Q: What does ωB97M-V//ωB97X-D3(BJ) give for the gas-phase dissociation Ga(SiH3)3 → Ga(SiH3)2 + SiH3 (remark: not checked against measurements)?
A: The bond dissociation energy (BDE) at 0 K is 2.83 eV.

Q: What does B2GP-PLYP-D3(BJ)//ωB97X-D3(BJ) give for the gas-phase dissociation ZnEt(NCO) → Zn(NCO) + C2H5 (remark: not checked against measurements)?
A: The bond dissociation energy (BDE) at 0 K is 3.01 eV.

Q: What does ωB97M-V//ωB97X-D3(BJ) give for the gas-phase dissociation c-C4F7 → C4F6 (SMILES FC1(F)[C]C(F)(F)C1(F)F) + F (parent molecule: heptafluorocyclobutyl radical) (remark: not checked against measurements)?
A: The bond dissociation energy (BDE) at 0 K is 5.32 eV.

Task: estimate the ωB97M-V//ωB97X-D3(BJ) result for the CH + O channel of gas-phase HCO dissociation (remark: not checked against measurements).
Answer: bond dissociation energy (BDE) at 0 K 8.29 eV

Task: estimate the B2GP-PLYP-D3(BJ)//ωB97X-D3(BJ) result for the gas-phase dissociation RuMeCl2 → RuMeCl + Cl (remark: not checked against measurements; a ground state's spin is unsure).
Answer: bond dissociation energy (BDE) at 0 K 3.64 eV

Task: estimate the r2SCAN-D4//ωB97X-D3(BJ) result for the C$_2$H$_5$ + H channel of gas-phase C$_2$H$_6$ dissociation (parent molecule: ethane) (remark: not checked against measurements).
Answer: bond dissociation energy (BDE) at 0 K 4.04 eV

Q: What does PBE0-D3(BJ)//ωB97X-D3(BJ) give for the gas-phase dissociation ZrCpMe2 → ZrCpMe + CH3 (remark: not checked against measurements)?
A: The bond dissociation energy (BDE) at 0 K is 2.89 eV.

Q: What does ωB97M-V//ωB97X-D3(BJ) give for the gas-phase dissociation SiEt3 → SiEt2 + C2H5 (remark: not checked against measurements)?
A: The bond dissociation energy (BDE) at 0 K is 2.39 eV.

Task: estimate the CCSD(T)//ωB97X-D3(BJ) result for the gas-phase dissociation CF3CH2CHF2 → CF3CH2 + CHF2 (parent molecule: 1,1,1,3,3-pentafluoropropane) (remark: not checked against measurements).
Answer: bond dissociation energy (BDE) at 0 K 4.07 eV

Q: What does PBE0-D3(BJ)//ωB97X-D3(BJ) give for the dissociation of gaseous FeH(CO)$_4$ into FeH(CO)$_3$ and CO (remark: not checked against measurements)?
A: The bond dissociation energy (BDE) at 0 K is 1.39 eV.

Q: What does PBE0-D3(BJ)//ωB97X-D3(BJ) give for the HfCl$_2$(NiPr$_2$) + Cl channel of gas-phase HfCl$_3$(NiPr$_2$) dissociation (remark: not checked against measurements)?
A: The bond dissociation energy (BDE) at 0 K is 5.33 eV.

Task: estimate the PBE0-D3(BJ)//ωB97X-D3(BJ) result for the gas-phase dissociation GaF3(NHMe2) → GaF2(NHMe2) + F (remark: not checked against measurements).
Answer: bond dissociation energy (BDE) at 0 K 5.52 eV

Q: What does PBE0-D3(BJ)//ωB97X-D3(BJ) give for the gas-phase dissociation Te(SiMe3)F → Te(SiMe3) + F (remark: not checked against measurements)?
A: The bond dissociation energy (BDE) at 0 K is 3.32 eV.

Task: estimate the r2SCAN-D4//ωB97X-D3(BJ) result for the gas-phase dissociation CFBrI2 → CFI2 + Br (remark: not checked against measurements).
Answer: bond dissociation energy (BDE) at 0 K 2.30 eV

Q: What does r2SCAN-D4//ωB97X-D3(BJ) give for the gas-phase dissociation LiCp → Li + Cp (remark: not checked against measurements)?
A: The bond dissociation energy (BDE) at 0 K is 3.47 eV.

Task: estimate the B2GP-PLYP-D3(BJ)//ωB97X-D3(BJ) result for the gas-phase dissociation Si(vinyl)Cl → SiCl + C2H3 (remark: not checked against measurements).
Answer: bond dissociation energy (BDE) at 0 K 3.59 eV

Task: estimate the ωB97M-V//ωB97X-D3(BJ) result for the gas-phase dissociation Mo(NtBu)Me → MoMe + NtBu (remark: not checked against measurements).
Answer: bond dissociation energy (BDE) at 0 K 4.12 eV

Task: estimate the r2SCAN-D4//ωB97X-D3(BJ) result for the dissociation of gaseous IrH(PF$_3$)$_4$ into IrH(PF$_3$)$_3$ and PF$_3$ (remark: not checked against measurements).
Answer: bond dissociation energy (BDE) at 0 K 1.95 eV

Q: What does r2SCAN-D4//ωB97X-D3(BJ) give for the gas-phase dissociation Si2H5(NiPr2) → SiH3SiH2NCH(CH3)2 + iPr (parent molecule: (diisopropylamino)disilane) (remark: not checked against measurements)?
A: The bond dissociation energy (BDE) at 0 K is 2.96 eV.

Task: estimate the r2SCAN-D4//ωB97X-D3(BJ) result for the gas-phase dissociation tBu-amd → CH3C(N)NC(CH3)3 + tBu (parent molecule: the neutral radical of the N,N'-di-tert-butylacetamidinato ligand) (remark: not checked against measurements).
Answer: bond dissociation energy (BDE) at 0 K 2.47 eV

Q: What does B2GP-PLYP-D3(BJ)//ωB97X-D3(BJ) give for the gas-phase dissociation SnMe3(NCO) → SnMe3 + NCO (remark: not checked against measurements)?
A: The bond dissociation energy (BDE) at 0 K is 4.33 eV.

Q: What does B2GP-PLYP-D3(BJ)//ωB97X-D3(BJ) give for the gas-phase dissociation YMeCl2 → YCl2 + CH3 (remark: not checked against measurements)?
A: The bond dissociation energy (BDE) at 0 K is 2.78 eV.

Task: estimate the r2SCAN-D4//ωB97X-D3(BJ) result for the gas-phase dissociation SiI(OMe)3 → SiI(OMe)2 + OCH3 (remark: not checked against measurements).
Answer: bond dissociation energy (BDE) at 0 K 4.74 eV

Task: estimate the PBE0-D3(BJ)//ωB97X-D3(BJ) result for the gas-phase dissociation TiCl(OMe)2 → Ti(OMe)2 + Cl (remark: not checked against measurements).
Answer: bond dissociation energy (BDE) at 0 K 4.87 eV

Task: estimate the r2SCAN-D4//ωB97X-D3(BJ) result for the gas-phase dissociation MoCl3(NCMe) → MoCl2(NCMe) + Cl (NCMe: acetonitrile) (remark: not checked against measurements).
Answer: bond dissociation energy (BDE) at 0 K 2.98 eV

Q: What does r2SCAN-D4//ωB97X-D3(BJ) give for the gas-phase dissociation SiMe2I → SiMe2 + I (remark: not checked against measurements)?
A: The bond dissociation energy (BDE) at 0 K is 2.68 eV.

Q: What does PBE0-D3(BJ)//ωB97X-D3(BJ) give for the gas-phase dissociation IrCp(CO)(PMe3) → IrCp(CO) + PMe3 (remark: not checked against measurements; a ground state's spin is unsure)?
A: The bond dissociation energy (BDE) at 0 K is 3.19 eV.

Q: What does r2SCAN-D4//ωB97X-D3(BJ) give for the dissociation of gaseous Fe(CO)$_4$(OH$_2$) into Fe(CO)$_4$ and H$_2$O (remark: not checked against measurements; the double hybrid and the other functionals disagree; a ground state's spin is unsure)?
A: The bond dissociation energy (BDE) at 0 K is 0.50 eV.

Q: What does PBE0-D3(BJ)//ωB97X-D3(BJ) give for the GeH$_2$ + F channel of gas-phase GeH$_2$F dissociation (remark: not checked against measurements)?
A: The bond dissociation energy (BDE) at 0 K is 4.20 eV.

Task: estimate the CCSD(T)//ωB97X-D3(BJ) result for the gas-phase dissociation Al(MeCp) → Al + MeCp (remark: not checked against measurements).
Answer: bond dissociation energy (BDE) at 0 K 3.94 eV

Q: What does CCSD(T)//ωB97X-D3(BJ) give for the gas-phase dissociation HfF2Cl2 → HfF2Cl + Cl (remark: not checked against measurements)?
A: The bond dissociation energy (BDE) at 0 K is 5.25 eV.

Task: estimate the PBE0-D3(BJ)//ωB97X-D3(BJ) result for the gas-phase dissociation tBuSH → CH3C(CH2)(CH3)SH + H (parent molecule: tert-butanethiol) (remark: not checked against measurements).
Answer: bond dissociation energy (BDE) at 0 K 4.11 eV